Calculations on Ru/Ta(110), single adatom at a close-packed step with transition-state theory on RPBE with PBEsol's prefactor (remark: the same calculation in r2SCAN+rVV10 missed its lab check on barriers) yield a rate per path of hopping on the terrace (25 °C) of 83 s⁻¹, a rate per path of hopping on the terrace (100 °C) of 9600 s⁻¹, a rate per path of hopping on the terrace (250 °C) of 2.2e+06 s⁻¹ and a rate per path of hopping on the terrace (400 °C) of 4.4e+07 s⁻¹. With transition-state theory on r2SCAN+rVV10 (no better than guessing on published processes), we obtain for the initial uptake of (1-ethyl-1,4-cyclohexadiene)(ethylbenzene)ruthenium after the inhibitor trimethoxy(propyl)silane (100 Pa; a layer with a one-molecule gap in each cell wherever it stays) on bare Ru(0001) versus methylated amorphous SiO2 (a model of SiOCH), with 2.8 Si-CH3 and 1.4 OH per nm² (precursor at 10 Pa) (remark: this method missed its lab check on sticking probabilities; first steps on ideal surfaces, not a film's selectivity; one patch of a glass that a learned potential made; the limits are for a further step that takes 1 s or no time; the slab may have a lower form; this approach missed its lab check on selectivity; uptake on Ru(0001) may be too high; uptake on SiOCH may be too low) a lower limit of log10 of the uptake rate on Ru(0001) over that on SiOCH (150 °C) of 11.9, a lower limit of log10 of the uptake rate on Ru(0001) over that on SiOCH (250 °C) of 10.9, a lower limit of log10 of the uptake rate on Ru(0001) over that on SiOCH (350 °C) of 10.1, a upper limit of log10 of the uptake rate on Ru(0001) over that on SiOCH (150 °C) of 14.0, a upper limit of log10 of the uptake rate on Ru(0001) over that on SiOCH (250 °C) of 15.0 and a upper limit of log10 of the uptake rate on Ru(0001) over that on SiOCH (350 °C) of 14.9.